First-principles data

Calculations on NbRu2Fe in P4/mmm with rVV10 yield a bulk modulus of 216 GPa. With PET-OMat-S (machine-learned potential), we obtain for Ca2MgAu2 in Immm a bulk modulus of 50 GPa. With r2SCAN, we obtain for FePd7 in Fm-3m a bulk modulus of 185 GPa. Calculations on TiSeS4 in P2/m (on the lattice of ZrSeS4) with r2SCAN+D3(BJ) yield a bulk modulus of 23 GPa.